Simulation summary

O_Al defect 4.9 Å beneath the Al/Sc-terminated (111) surface of Al3Sc, O does not stay on-site when relaxed; BEEF-vdW on rescaled rev-vdW-DF2 geometries (remark: the same calculation in rev-vdW-DF2 missed its lab check on pure metals); O-for-Al substitutional energy with μ(O) = E(H2O, gas) − E(H2, gas) and μ(Al) = E(solid Al) per atom: 0.59 eV
Ni in place of one Si atom in the top plane of the Si-terminated C54-TiSi2(111) surface, axes a < b < c; BEEF-vdW on rescaled rev-vdW-DF2 geometries (remark: the same calculation in rev-vdW-DF2 missed its lab check on pure metals; the clean surface is partly reconstructed); energy change on replacing one Si with Ni (solid Si and ferromagnetic solid Ni reservoirs): 0.76 eV; segregation energy relative to the equivalent site 4.4 Å below the surface (negative if this site is favored): 0.08 eV
Ge in place of one Si atom in the top plane of the Ru/Si-terminated CsCl-type RuSi(110) surface; rev-vdW-DF2 (remark: this method missed its lab check on pure metals); substitution energy of Ge for Si relative to bulk Ge and bulk Si: 0.05 eV; segregation energy relative to the equivalent site 4.2 Å below the surface (negative if this site is favored): -0.85 eV
single iodine atom substituted into the palladium lattice 4.5 Å beneath the (111) face; rev-vdW-DF2 (remark: this method missed its lab check on pure metals); energy to replace one palladium atom with iodine, referred to gaseous HI less half a molecule of H2 and to solid palladium: 0.22 eV
Ta substituting for one Si atom at a depth of 6.1 Å in Si-terminated CoSi2(111); RPBE on rescaled rev-vdW-DF2 geometries (remark: the same calculation in rev-vdW-DF2 missed its lab check on pure metals; the thin clean slab is slightly more stable with its upper planes slid); substitution energy of Ta for Si relative to bulk Ta and bulk Si: 0.49 eV
Hf in place of one W atom in the top plane of the W(100) surface; BEEF-vdW on rescaled rev-vdW-DF2 geometries (remark: the same calculation in rev-vdW-DF2 missed its lab check on pure metals); substitution energy of Hf for W relative to bulk Hf and bulk W: -1.44 eV; segregation energy relative to the equivalent site 4.6 Å below the surface (negative if this site is favored): -1.64 eV
single nitrogen atom substituted into the molybdenum lattice 0.7 Å beneath the (111) face, N does not stay on-site when relaxed; BEEF-vdW on rescaled rev-vdW-DF2 geometries (remark: the same calculation in rev-vdW-DF2 missed its lab check on pure metals); ΔE for host + NH3(g) → host with N in place of one Mo + 3/2 H2(g) + Mo(s): 0.89 eV; segregation energy relative to the equivalent site 5.2 Å below the surface (negative if this site is favored): -1.82 eV
F substituting for one Al atom at a depth of 1.1 Å in Al-terminated Al3Ti(110), F does not stay on-site when relaxed; RPBE on rescaled rev-vdW-DF2 geometries (remark: the same calculation in rev-vdW-DF2 missed its lab check on pure metals); energy to replace one aluminum atom with fluorine, referred to gaseous HF less half a molecule of H2 and to solid aluminum: 0.88 eV; segregation energy relative to the equivalent site 4.0 Å below the surface (negative if this site is favored): -1.06 eV
Ti in place of one Co atom 0.2 Å below the Al/Co-terminated CoAl(110) surface; r2SCAN+rVV10 on rescaled rev-vdW-DF2 geometries (remark: the same calculation in rev-vdW-DF2 missed its lab check on pure metals; the slab may have a lower magnetic state); energy to replace one cobalt atom with titanium, using solid titanium and ferromagnetic solid cobalt as reservoirs: 0.35 eV; segregation energy relative to the equivalent site 4.1 Å below the surface (negative if this site is favored): -1.46 eV
one Sn atom filling a single Si vacancy in the uppermost plane of the Co/Si-terminated CoSi (100) facet; rev-vdW-DF2 (remark: this method missed its lab check on pure metals; the clean slab may be magnetic); substitutional energy of Sn at the Si site (reference states: crystalline α-Sn and Si): 0.23 eV
single magnesium atom substituted into the aluminum lattice 4.7 Å beneath the (111) face; rev-vdW-DF2 (remark: this method missed its lab check on pure metals); substitution energy of Mg for Al relative to bulk Mg and bulk Al: 0.06 eV
C in place of one Si atom 5.0 Å below the Si/Ti-terminated TiSi(210) surface, axes b < c < a; RPBE on rescaled rev-vdW-DF2 geometries (remark: the same calculation in rev-vdW-DF2 missed its lab check on pure metals); C-on-Si formation energy E_form (chemical potentials: gas-phase CH4 − 2 H2 for C, elemental solid for Si): 3.34 eV